compound  symmetry  system  theory  volume [Å³/atom]
NaCoO2  Pmmn  +1% uniaxial strain along [001]  MACE-MPA-0+D3(BJ) (machine-learned potential)  10.4
Mo$_2$WNbS$_8$  Pmm2, No. 25  -  GFN1-xTB (tight binding)  17.1